Simulation summary

Crystal  Space group  Method  Result
orthorhombic Y4Ni3Pd  Pmm2, No. 25  DFT (r2SCAN)  enthalpy of formation -0.50 eV/atom
orthorhombic TmCoSn  Pnma, No. 62  DFT (r2SCAN)  intraband plasma frequency 1.60 eV; RMS Fermi velocity 1.95 ×10⁵ m/s; ρλ 41.2 ×10⁻¹⁶ Ω m²; smallest intraband plasma frequency 1.51 eV; largest principal plasma frequency 1.67 eV; ρλ along the most favorable axis 40.6 ×10⁻¹⁶ Ω m²
La3Pd2Ge4  C2/m  DFT (r2SCAN)  46 component of the elastic stiffness tensor in Voigt notation 0.3 GPa
tetragonal Hf2CoIr  P4/mmm, No. 123  DFT (r2SCAN)  unscreened Drude plasma energy 4.23 eV; lowest unscreened intraband plasma energy over electric-field directions 1.90 eV; lowest-energy plasmon 15.43 eV; solar absorptance of an opaque sample 47 %; daylight transmittance of a 10 nm film 29 %; hyperbolic bandwidth 0.00 eV
monoclinic Rb2UBr2Cl4  C2/m, No. 12  r2SCAN+U  local magnetic moment on U 1.89 Bohr magnetons
monoclinic SrHAsO4  P2/c, No. 13  DFT (r2SCAN)  average net Bader charge per Sr atom 1.70 e; average net Bader charge per H atom 0.63 e; average net Bader charge per As atom 2.81 e; average net Bader charge per O atom -1.28 e
monoclinic Ba3As2S8  P21/c, No. 14  r2SCAN+rVV10  NN As–S separation 2.16 Å; NN Ba–S separation 3.17 Å
palmierite-type strontium orthovanadate  -  DFT (r2SCAN)  Pugh's ductility index (B/G) 2.35; longitudinal sound velocity vL 5.65 km s⁻¹; shear-wave speed cs 2.94 km s⁻¹; average sound velocity 3.29 km s⁻¹; T_Debye 406 K; minimum lattice thermal conductivity κ_min 1.1 W/(m K)